Computed values

compound  space group  case  theory  result
Sr2BiF2  I4/mmm  -  SOGGA  near-Fermi-level density of states (DOS, window half-width ≈ 0.2 eV) 0.145 states/eV per atom
Sc4AgAl3  Pmmm  neutral missing aluminum atom (v_Al) (site 1 of 2), 32 atoms per supercell, pure elements as reference  PBEsol  ΔE_f 1.74 eV
LaNi4Zn2  I4/mmm  -  LDA  near-Fermi-level density of states (DOS, window half-width ≈ 0.4 eV) 0.907 states/eV per atom
SrY2S3  P-3m1  selenium at the sulfur position (Se_S) (next to 6 Y), 1 out of 12  HSE06  near-Fermi-level density of states (DOS, window half-width ≈ 0.4 eV) 0.264 states/eV per atom
H2MnOCl2  Pnma  (100) surface, film thickness 4.4 Å  HSE06  slab thickness between the outermost nuclei 5.305 Å; separation of the closest pair of atoms 0.958 Å
ordered Mg0.5Hg0.5O  C2/c  (001) surface, film thickness 10.7 Å  PBEsol  E_vac − E_CBM 3.67 eV
Sc6Sn2O  -  slab cut parallel to the (0001) plane, thickness t ≈ 10 Å (ordered-cell indices), Al substitution at the outermost Sc sites  HSE06  near-Fermi-level density of states (DOS, window half-width ≈ 0.2 eV) 0.626 states/eV per atom
FePt4  I4/m  (100) surface, film thickness 9.2 Å  PBEsol  surface energy 2.57 J m⁻²